Within r2SCAN, CrBr2 (space group P42/mnm) is found to have a largest local spin magnetic moment μ_spin of 3.675 μB.
Al2Pt (space group I4/mmm) (biaxially strained by -2% in the (001) plane) was studied in PBE, where its DOS within ~0.2 eV of E_F equals 0.230 states/eV per atom, its average band velocity magnitude at E_F equals 9.658 10⁵ m/s, its total energy per atom referenced to zero strain equals 11.25 meV atom⁻¹ and its half-trace of the in-plane stress tensor (compression negative) equals -6.049 GPa.
Within r2SCAN, V3MoO8 (space group Cm) (pressure: 9 GPa) is found to have an average volume per atom of 10.9 A^3/atom.
Within PET-MAD-S 1.6 (machine-learned potential), AlIn3N3As (space group P3m1) is found to have a formation energy of -0.25 eV/atom.
Within revTPSS, Co6NbTi (space group P-6m2) is found to have a calculated energy gap of 0.00 eV.
Within LDA, Mo2NbS3Se3 (space group P3m1) (biaxially strained by +2.25% in the (0001) plane) is found to have a DOS within ~0.2 eV of E_F of 0.310 states/eV per atom.
RuCoSn2 (space group P21) was studied in PBE, where its shortest Ru–neighbor distance in the first coordination shell equals 2.650 Å and its longest Ru–X distance (X = first-shell neighbor) equals 3.211 Å.
WRuO5 (space group Amm2) (biaxially strained by +0.75% in the (100) plane) was studied in r2SCAN, where its Fermi-level density of states equals 0.221 states/eV per atom.